Crystal	Symmetry	System	Method	Result
MnFeNiGa	F-43m, No. 216	-	HSE06	density of states N(E) averaged over approximately E_F ± 0.2 eV 0.860 states/eV per atom; spin polarization P close to the Fermi level -70.51 %
ordered AuGaTe1.5Se0.5	C2, No. 5	biaxially strained by -1.2% in the (001) plane	PBEsol	lowest ω_opt(Γ) (< 0 if imaginary) 13.33 cm^-1